Calculated properties

At the DFT-PBEsol level, Pd3Cu3Ga2 (space group Pmmm) shows a volume of 13.2 Å³/atom. At the EV93 level, Ga$_5$Al$_3$As$_8$ (space group R3m, no. 160) (under uniaxial strain of +1% in the [11-20] direction) shows a hole mass (harmonic mean over directions) of 0.205 m_e.